{"formula": "(10-11) grain boundary in Ru with O substituted at the large-volume site (2× supercell)", "xc": "r2SCAN", "segregation energy per defect [eV]": 0.64, "boundary energy [J/m²]": 0.96, "excess volume [Å]": 0.615, "specific resistance [fΩ m²]": 0.617}
{"formula": "Si migration along the Si⁰–Si³⁺–O path at the Si(110)/SiO2 interface (model D, entry 18, Si–Si distance 2.36 Å, Si–O–Si angle 129°)", "xc": "HSE06 (CP2K, on relaxed structures)", "migration barrier [eV]": 1.60}
{"formula": "the insertion of BF into H3CH2Si-GeH3", "xc": "CCSD(T) at the basis limit", "insertion barrier [kJ/mol]": 99.60, "reaction energy [kJ/mol]": -133.26}
{"formula": "oxygen adlayer formed by exposing Zr(0001) to 103 langmuirs of O2 at 400 K", "xc": "kinetic Monte Carlo on r²SCAN (VASP)", "oxygen coverage [ML]": 0.78}
{"formula": "second configuration of the Cu Σ5(310) GB with interstitial C at site 2", "xc": "r²SCAN (our DFT code, on a learned potential's structure, mesh ang: 32)", "segregation energy per defect [eV]": -0.21}
{"formula": "Ga_Si at the a-Ti0.50Si0.50/Si contact (sample 9, plane 2, site 4, neighbours: 2 Ti, 4 Si)", "xc": "r²SCAN (VASP, relaxed)", "segregation energy from the bulk [eV]": -1.42, "shift of the electron barrier [eV]": 0.101, "volume added by the dopant [Å³]": -0.481}
{"formula": "hydrogen diffusion via Si⁰-Si³⁺-O in Si(110)/SiO2 interface model H (entry 52, d(Si-Si) = 2.31 Å, ∠Si-O-Si = 146°) at a strain of +1.0% and a net charge of +1", "xc": "HSE06", "formation energy relative to the atom in crystalline Si and a host with the same charge [eV]": -1.70, "energy change in the hop [eV]": 0.220, "migration barrier [eV]": 1.30}
{"formula": "oxygen chemisorbed on a one-atom-thick rhodium overlayer on osmium on the (0001) face of ruthenium at +3 percent strain", "xc": "the mean of r²SCAN and BEEF-vdW", "O adsorption energy at 1/4 ML [eV]": -1.84, "change in work function at 1/4 ML [eV]": 1.02, "energy of swapping the top two layers under oxygen [eV/atom]": 0.14}
{"formula": "Σ5 (310) grain boundary in molybdenum with sulfur replacing the host atom at the spacious site", "xc": "r²SCAN (VASP, on a learned potential's structure, cutoff ev: 450, mesh ang: 32, semicore: True)", "segregation energy per defect [eV]": -2.43}
{"formula": "a Σ11(113) grain boundary in Co with P for its tight atom", "xc": "r2SCAN", "segregation energy per defect [eV]": -0.24, "boundary energy [J/m²]": 0.17, "excess volume [Å]": 0.997}
{"formula": "As-doped a-Ti0.50Si0.50/Si contact (sample 3, dopant on Si site 1 in plane 4, with 4 Si neighbors)", "xc": "HSE06 (our DFT code, unrelaxed, k points: 2)", "segregation energy from the bulk [eV]": -0.03, "shift of the electron barrier [eV]": -0.439}
{"formula": "Mo Σ13(320) GB (structure 2) with two C interstitials (sites 1 and 2)", "xc": "r²SCAN (our DFT code, on a learned potential's structure, coarse mesh)", "segregation energy per defect [eV]": -2.35}